Task: estimate the HSE06 result for Ba2PbTiO6 (Fm-3m, #225).
Answer: calculated smallest direct band-gap energy Eg,dir 3.15 eV, volumetric mass density 7.45 g/cm^3 and E_compound − E_competing phases 7 meV/atom

Task: estimate the r2SCAN+rVV10 result for TlPaS3 (Pm-3m, #221).
Answer: calculated smallest direct band-gap energy Eg,dir 1.54 eV

Task: estimate the HSE06 result for Na3Al(BO3)2 (P-1, #2).
Answer: calculated smallest direct band-gap energy Eg,dir 5.47 eV

Task: estimate the HSE06 result for Tl3CdSbO5 (P1).
Answer: calculated smallest direct band-gap energy Eg,dir 2.40 eV

Task: estimate the r2SCAN+U result for CdNiF5 (C2/c, #15).
Answer: calculated smallest direct band-gap energy Eg,dir 1.49 eV

Task: estimate the HSE06 result for K4Ca2Sb2Te (I4/mmm, #139).
Answer: calculated smallest direct band-gap energy Eg,dir 2.33 eV

Task: estimate the HSE06 result for Ca2BN2 (C2/m).
Answer: calculated smallest direct band-gap energy Eg,dir 0.76 eV

Q: What does r2SCAN+U give for NaCaVF5 (C2/m, #12)?
A: The calculated smallest direct band-gap energy Eg,dir is 2.56 eV.

Q: What does HSE06 give for FrTlI2Br2 (C2/c, #15)?
A: The calculated smallest direct band-gap energy Eg,dir is 2.21 eV.

Task: estimate the HSE06 result for AlTaO4 (C2/m, #12).
Answer: calculated smallest direct band-gap energy Eg,dir 6.08 eV

Q: What does HSE06 give for LiOsO4 (C2/m, #12)?
A: The calculated smallest direct band-gap energy Eg,dir is 1.47 eV.

Task: estimate the HSE06 result for NaCaBi (F-43m).
Answer: calculated smallest direct band-gap energy Eg,dir 1.56 eV